Calculated properties

TiSiC₂ (P4̄m2), at 10 GPa
functional: GLLB-SC
calculated band gap: 1.58 eV

ruarsite (RuAsS) (P21/c)
functional: DFT (PBEsol)
volume: 15.9 Å³/atom